| formula | space group | case | method | remark | result |
|---|---|---|---|---|---|
| aqueous species MoF4(OH)2²⁻ | - | spin-1 octahedral complex | ωB97M-V/SMD//B3LYP-D4 with 12 explicit outer waters | - | Σq_IAO(outer H2O) -0.38 e |
| monoclinic HfO2 | P21/c | W on Hf's site next to a vacancy of Hf, in its lowest form at each charge | DFT (r2SCAN) | not checked against measurements | Ω_rel for q = -2 with E_F at the valence-band maximum 1.0 Å3; relaxation volume for q = -2, E_F at the CBM -0.8 Å3; formation energy shift per percent of tensile biaxial (001) strain, q = -2, at E_F = E_V -77 meV/%; strain derivative of the defect formation energy under uniaxial tension along [100], charge state -2, Fermi level at the VBM -101 meV/% |
| non-crystalline In-Zn oxide of metal composition In:Zn = 1:5 | - | Zn atom (with a share of the trapped electrons; neighbours O at 1.98, 2.00 and 2.13 Å; nearest metal Zn at 2.56 Å; 1.74 Å from the defect) at an O vacancy (charge 0; the missing O was bonded to 4 Zn; nearest metals Zn at 1.7 Å, Zn at 1.9 Å, Zn at 2.1 Å, Zn at 2.8 Å and Zn at 2.9 Å) | DFT (r2SCAN) | a learned potential made the glass; it may ionize in a larger cell | s-electron gain inside the atomic sphere vs. the same atom with no defect 0.06 |
| HfZrO4 (hafnium zirconium oxide) | #7 | Pt(Hf), spin-polarized, total moment 1 μB at charge state -3 and 0 μB at charge state -4 | hybrid DFT (HSE06) | it has rearranged away from the named sites; one charge is never the lowest (negative U) | ΔQ in the one-dimensional configuration coordinate diagram (-3/-4) 12.97 amu^½ Å; maximum displacement of any atom between the q = -3 and q = -4 geometries 0.84 angstrom |
| otherwise H-passivated Si(001)-2×1 surface | - | reaction H2O(g) → OH* + H* (dissociative adsorption; OH goes to the Si atom and H to the Ge atom) at the two atoms of one dimer (bare Si and bare Ge), in-plane supercell area 2.36 nm² | transition-state theory on RPBE//r2SCAN+rVV10 | r2SCAN+rVV10 missed its lab check on barriers | log10(rate/s⁻¹) per free site from the gas at 1 Torr, 400 °C 1.8; log10(rate/s⁻¹) per free site from the gas at 1 Torr, 600 °C 2.0; log10(rate/s⁻¹) per free site from the gas at 1 Torr, 800 °C 2.1; log10(rate/s⁻¹) per free site from the gas at 1 Torr, 1000 °C 2.2; lg(k/s⁻¹), adsorbed state → TS, at 400 °C 10.2; lg(k/s⁻¹), adsorbed state → TS, at 600 °C 10.7 |
| bare (111)-oriented rhodium surface | - | C atom (bonded to 3 H and B, and to Rh of the surface; one of 3 alike) of intact adsorbed BMe3, surface coverage 1.01 nm⁻² | r2SCAN+rVV10 | - | smallest bonded C–H distance 1.09 angstrom; maximum bond distance r_max(C–H) 1.16 angstrom; r(C-B) 1.61 angstrom; distance from adsorbate C to the bonded surface Rh atom 2.36 angstrom; z − z(top heavy atom of the adsorbate-free surface) 2.4 angstrom |
| gas-phase reaction Si2Cl6 + H2O → Si(SiCl3)Cl2(OH) + HCl | - | - | ωB97M(2)//PBE0-D3(BJ) | not checked against measurements; the barrier from the reactants' complex may be much higher | single-step enthalpy barrier at 298 K from separated reactants 68.6 kJ/mol |
| Ta2Be | I4/mcm | - | LAK | not checked against measurements | ρ₀λ product along a (constant mean free path approximation) 15.1 ×10⁻¹⁶ Ω m²; ρ₀λ product along c (constant mean free path approximation) 10.3 ×10⁻¹⁶ Ω m²; orientation-averaged ρ₀λ figure of merit in the constant-mean-free-path approximation 13.1 ×10⁻¹⁶ Ω m² |
| hydroxylated wurtzite ZnO(0001), with 5.6 bridging OH per nm² | - | reaction O-GaMe2* + H2O → O-GaMe(OH)* + CH4 (co-reactant's ligand exchange; following O-H* + GaMe3 → O-GaMe2* + CH4; the grafted Ga is bonded to one O and one OH of the surface), 1.08 nm² cell | ωB97M-V//r2SCAN+rVV10 | not checked against measurements; the polar slab has an unscreened field | E_ads before reaction (negative = bound) -1.14 eV; ΔE_rxn from the separated reactants to the separated products -1.22 eV; reaction energy at the most stable site found, from separated reactants to separated products -1.40 eV; energy of the adsorbed products relative to the separated reactants, before desorption -1.51 eV; desorption energy of the volatile product 0.29 eV |
| amorphous oxide with a metal composition of In:Ga:Zn = 1:3:6 | - | H atom (of a hydroxyl; nearest O at 1.013 and 1.61 Å; its O has Ga at 2.01 Å (which has 4 O), Zn at 2.07 Å (4 O), In at 2.27 Å (5 O)) at interstitial H (charge +1; as a hydroxyl; nearest metals Ga at 2.4 Å, In at 2.6 Å, In at 2.6 Å, Zn at 2.7 Å and Zn at 2.9 Å) | DFT (r2SCAN) | such values missed their lab check, which had only other elements; a learned potential made the glass | ²H C_Q 0.163 MHz; asymmetry η_Q of the quadrupole coupling tensor 0.02 |
| ZnInGaO4 | R3m | Ce on In's site, in the growth that favours it most, with chemical potentials relative to the elements of -5.03 eV for Ce and -0.02 eV for In | r2SCAN with HSE06 band edges | not checked against measurements | defect formation energy ΔH_D,q (q = +1, E_F = E_V) -1.76 eV; E_form (E_F at midgap) -0.25 eV |
| the reaction Cu(acac)2* → Cu(CH3C(O)CHC(CH2)O)(acac)* + H* on Al-terminated θ-CuAl2(001) precovered with 2.7 CH3CH(CH2)CH3 per nm² | - | 1.83 nm² cell, acac: acetylacetonate | rev-vdW-DF2 | this method missed its lab check on clean surfaces' barriers; the surface itself rearranges; the search may have missed a lower arrangement of the layer; the clean surface was searched harder than the layer | ΔΔE_TS (covered − clean, each vs. gas phase) 0.54 eV |
| LiCo6Ge6 | P6/mmm | r2SCAN structure | LAK + Boltzmann transport with a constant mean free path | not checked against measurements | orbital magnetoresistance with the field perpendicular to the current (three-axis average, field × mean free path = 100 T nm) 2.6 %; orbital magnetoresistance with the field perpendicular to the current (three-axis average, field × mean free path = 1000 T nm) 44 %; orbital LMR at B × MFP = 100 T nm (mean of three axes) 1.5 %; orbital LMR at B × MFP = 1000 T nm (mean of three axes) 26 % |
| a shorted capacitor of wurtzite AlN (0001) between W(111) electrodes | - | 8 cation planes thick, bcc W strained to fit the film, abrupt single-domain model | r2SCAN+rVV10 | not checked against measurements | P_z(film center)/P_z(bulk) 99 % |
| Ru(0001) surface with a 1/4 ML p(2×2) oxygen adlayer in hcp hollow sites | - | O atom (bonded to C, and to Ru of the surface; accepting an H bond from O) of intact adsorbed acetylacetone (enol), surface coverage 0.99 nm⁻² | RPBE ΔSCF on r2SCAN+rVV10 geometries | not checked against measurements | core-level O 1s binding-energy shift (relative to O bonded to C in gaseous Hacac, after adding the adsorbate-free surface's work function) -0.69 eV |
| ZnCl* dissociation to Zn* and Cl* on the W(110) surface | - | - | optB88-vdW//rev-vdW-DF2 | this method puts whole depositions too far uphill | ΔE of reaction with adsorbates at infinite separation -0.46 eV |
| InAs | P63mc | inversion domain boundary of the type IDB* on (10-10) | HSE06 on r2SCAN geometries | not checked against measurements | planar fault energy 145 mJ/m² |
| bare Ta(110) | - | ordered monolayer of the carboxylic acid C9H18O2 (R-COOH → RCOO* + ½ H2, R = octyl), 4.35 molecules per nm², 1 per cell | BEEF-vdW on rev-vdW-DF2 geometries | not checked against measurements | bare-surface work function Φ_0 5.01 eV |
| wurtzite GaN(0001) film sandwiched between two Ni(111) electrodes under short-circuit boundary conditions | - | t_FE = 8 cation layers, Ni (FCC) strained to match the FE, single domain, abrupt metal/FE interfaces | r2SCAN+rVV10 | not checked against measurements | electric field across the film thickness (negative when opposing the polarisation) 2.9 MV/cm |
| interstitial Na in amorphous Ta3N5 | - | charge state q = +1, electron chemical potential at midgap, average over the cells' most stable sites | PBEsol on r2SCAN geometries | not checked against measurements; a learned potential made the glass | solution energy with respect to elemental bulk Na -2.52 eV; insertion energy relative to an isolated Na atom -3.67 eV |
| SiClI3/HfSi(210) (Si termination, lattice parameters b < c < a) | - | - | rev-vdW-DF2 | this method missed its lab check; an adsorbate has partly split; a pose with a barely broken bond is lower; some starts fell apart, so it may be short-lived | E_ad (negative = bound) -3.07 eV; energy of formation from HCl(g), SiH4(g), HI(g) and H2(g) -5.83 eV |
| quartz (SiO2) | #154 | Zn(Si), charge -1, spin 1/2, about C2 symmetry, nucleus: Zn with 4 O at 1.84 to 1.86 Å, part of the defect, 1.84 Å from the atom with the most spin | PBEsol on HSE06 geometries | the isotropic part lacks core polarization | ⁶⁷Zn isotropic hyperfine interaction A_iso -29.0 MHz; axial hyperfine parameter b(⁶⁷Zn) (where A∥ = a + 2b) -16.8 MHz |
| dissociation of adsorbed CH2CHCH2 into adsorbed CH2CHCH and an adsorbed H atom on Si-terminated IrSi(011) (axes b < a < c) | - | - | harmonic transition-state theory on RPBE//rev-vdW-DF2 | - | log10(k_f/s⁻¹) at 200 °C 0.7; log10(k_f/s⁻¹) at 300 °C 2.9; log10(k_f/s⁻¹) at 400 °C 4.4; base-10 logarithm of the per-site reverse rate constant in s⁻¹ at 300 °C and unit coverages 4.2 |
| gas-phase dissociation Me2CO⁺ → CH3CO + CH3⁺ | - | parent molecule: acetone | ωB97M-V//ωB97X-D3(BJ) | not checked against measurements | ΔE of dissociation at 0 K 3.79 eV |
| bare Si(100), with buckled dimers (p(2×2)) | - | S atom (bonded to H and C, and to Si of the surface) of intact adsorbed BuSH, coverage 0.85 per nm² | HSE06 ΔSCF on r2SCAN+rVV10 geometries | not checked against measurements | core-level S 2p3/2 binding-energy shift (relative to S bonded to H and C in gaseous BuSH) 0.38 eV |
| 4H-SiC | - | Ag(i) migration, path: the lowest for long-range travel within one plane, charge +1 | hybrid DFT (HSE06) | not checked against measurements | diffusion barrier 0.49 eV |
| gas-phase reaction Rh(EtCp)(CO)2 + H2 → RhH(CO)2 + EtCpH | - | - | transition-state theory on PBE0-D3(BJ) | not checked against measurements; the saddle lies below the separated products; oxidative addition wasn't searched | log10 of the effective first-order rate constant in s⁻¹ for 100 Pa of coreactant at 200 °C -11.1; log10 of the effective first-order rate constant in s⁻¹ for 100 Pa of coreactant at 300 °C -8.5; log10 of the effective first-order rate constant in s⁻¹ for 100 Pa of coreactant at 400 °C -6.6 |
| amorphous oxide with a metal composition of In:Ga:Zn = 1:2:1 | - | Ga atom (bonded to 4 O; 2.84 Å from the defect) at interstitial H (charge -1; as a hydroxyl; nearest metals Ga at 2.3 Å, Zn at 2.3 Å, In at 2.6 Å, Ga at 2.8 Å and Ga at 3.0 Å) | DFT (r2SCAN) | not checked against measurements; a learned potential made the glass; it may ionize in a larger cell; metals trap two of the electrons, and in HSE06 such forms are almost never as stable as charge +1; without the cell's charged background, about 0.2 eV higher per unit of positive charge; with the core hole its sign may differ | initial-state ΔBE(Ga 1s) vs. the Ga mean in the defect-free film -0.14 eV; change in the atom's initial-state Ga 1s binding energy on introducing the defect 0.14 eV |
| single Cr atom on unsupported monolayer hexagonal BN with a six-atom ring hole passivated by 6 H, one per rim atom | - | adsorbed state, relaxed | r2SCAN+rVV10 | this method missed its lab check | distance from the sheet's mid-plane 2.22 angstrom |
| Sc(CH3CH(CH2)CH3)I2* + H* → ScI2* + CH3CH(CH3)CH3* on the Al/Sc-terminated Al3Sc(111) surface | - | - | optB88-vdW//rev-vdW-DF2 | this method puts whole depositions too far uphill | ΔE of reaction with adsorbates at infinite separation 0.11 eV |
| the aqueous cleavage of the Si-Si bond of Si(OH)3-SiH3 (a cluster model of silicon) by acid hydrolysis with H3O⁺ | - | 3 further explicit waters, etchant at 1 mol/L, associative path | LC-ωPBE-D3(BJ)/SMD//B3LYP-D4 | this method missed its lab check; probably too high, as the hydronium must stay beside the bond | ΔG_RC relative to isolated reactants (T = 25 °C) 30.2 kJ/mol; G_rel of the Si–O bond-forming, H-transfer transition state TS1 (25 °C, zero at separated reactants) 85.7 kJ/mol; Gibbs free energy of the intermediate (adduct) relative to the separated reactants at 25 °C 81.3 kJ/mol; free energy of the second transition state (Si–Si bond breaking, 3 hydrogen transfers) with respect to the isolated reactants at 25 °C 156.0 kJ/mol; G(product complex) − G(separated reactants) at 25 °C -58.0 kJ/mol |
| F⁻-induced scission of the Si-Cl bond of the halogen-etched Si model cluster Si(SiH3)3-Cl in water | - | no further explicit waters, etchant at 1 mol/L, direct path with no adduct | ωB97M-V/SMD//B3LYP-D4 | this method missed its lab check; no saddle was found, so a constrained structure stands in for it; with so few waters the separated reactants lie too high, so the etchant seems too reactive | electronic energy of the transition state relative to the separated reactants (Si-F forms and Si-Cl breaks) -8.5 kJ/mol |